Within transition-state theory on HSE06-D3(BJ)//r2SCAN+rVV10, the reaction SiH4(g) → SiH3* + H* (dissociative adsorption) at the two atoms of one dimer (bare Si and bare Si) on otherwise H-covered Si(001)-2×1 (2.36 nm² cell) (remark: r2SCAN+rVV10 missed its lab check on barriers) is found to have a log10 of the reaction rate per free site in s⁻¹ from the gas at 1 Torr and 400 °C of 3.8, a log10 of the reaction rate per free site in s⁻¹ from the gas at 1 Torr and 600 °C of 3.6, a log10 of the reaction rate per free site in s⁻¹ from the gas at 1 Torr and 800 °C of 3.6, a log10 of the reaction rate per free site in s⁻¹ from the gas at 1 Torr and 1000 °C of 3.6, a log10 of the rate constant in s⁻¹ from the adsorbed state at 400 °C of 10.4 and a log10 of the rate constant in s⁻¹ from the adsorbed state at 600 °C of 10.8.
The etch step (*O)3Si(OH) + HF(g) → (*O)3SiF + H2O(g) (HF replacing OH) on α-quartz SiO2(10-10) with 7.6 vicinal silanols per nm² (1.31 nm² cell) was studied in transition-state theory on rev-vdW-DF2//r2SCAN+rVV10 (remark: r2SCAN+rVV10 missed its lab check on barriers), where its log10 of the reaction rate per free site in s⁻¹ from the gas phase at 1 Torr and 25 °C equals -7.2, its log10 of the reaction rate per free site in s⁻¹ from the gas phase at 1 Torr and 250 °C equals -3.2, its log10 of the reaction rate per free site in s⁻¹ from the gas phase at 1 Torr and 600 °C equals -1.0, its log10 of the rate constant in s⁻¹ for reaction from the adsorbed state at 25 °C equals -6.8, its log10 of the rate constant in s⁻¹ for reaction from the adsorbed state at 250 °C equals 1.4 and its log10 of the rate constant in s⁻¹ for reaction from the adsorbed state at 600 °C equals 5.8.